Calculated properties

Bi2ZnVO6 (Cm) by r2SCAN+U → size of the Zn NMR quadrupolar coupling CQ 14.9 MHz, highest NQR transition frequency for Zn 4.43 MHz, EFG Vzz (V) 10.0 ×10²¹ V/m², V-site field-gradient asymmetry parameter 0.03, size of the V NMR quadrupolar coupling CQ 12.6 MHz, highest NQR transition frequency for V 2.69 MHz
monoclinic ZnSnBr4 (C2/c, #15) by r2SCAN+rVV10 → avg. Bader charge (Zn) 1.02 e, avg. Bader charge (Sn) 1.20 e, avg. Bader charge (Br) -0.56 e